DFT results

r²SCAN+rVV10 run on Fr3Sb2Cl9 (space group Pnma, No. 62) finished: density ρ = 4.48 g/cm^3, energy relative to competing phases = -34 meV/atom